First-principles data

Crystal; Symmetry; System; Functional; Result; experiment
distorted infinite-layer FeCaO2; -; gap: own, wavelength: 589, thickness: 500; r2SCAN+U; "theoretical optical absorption edge minus bandgap 0.12 eV; theoretical Kane energy at the minimum direct band gap 1.23 eV; refractive index at a wavelength of 589 nm 2.28; Δn(589 nm) 0.211"; -
In2S3; R-3c; -; an independent-particle absorption spectrum (r2SCAN+rVV10, shifted to HSE06's gap); "theoretical optical absorption edge minus bandgap 0.48 eV; Δn(589 nm) 0.067; refractive index at a wavelength of 589 nm 3.03"; In2S3 (γ, P-3m1): refractive index 2.84 (300 K, Sb-doped)
In8SiO14; Pmc21; -; an independent-particle absorption spectrum (r2SCAN, shifted to HSE06's gap); "theoretical optical absorption edge minus bandgap 0.23 eV; Δn(589 nm) 0.003; refractive index at a wavelength of 589 nm 1.95"; -
Ti3Pb2O8; C2/m; -; an independent-particle absorption spectrum (r2SCAN, shifted to HSE06's gap); "theoretical optical absorption edge minus bandgap 0.75 eV; Δn(589 nm) 0.119; refractive index at a wavelength of 589 nm 2.34"; -
Ga2BaAs2; P2_1/c; -; an independent-particle absorption spectrum (r2SCAN, shifted to HSE06's gap); "theoretical optical absorption edge minus bandgap 0.21 eV; Δn(589 nm) 0.707; refractive index at a wavelength of 589 nm 4.54"; -
inverse spinel nickel ferrite; Imma; gap: HSE06, wavelength: 589, thickness: 500; an independent-particle absorption spectrum (r2SCAN+U, shifted to HSE06's gap); "theoretical optical absorption edge minus bandgap 0.56 eV; refractive index at a wavelength of 589 nm 2.39; Δn(589 nm) 0.095"; NiFe2O4 (trevorite, Fd-3m): refractive index 2.3 (at 589 nm)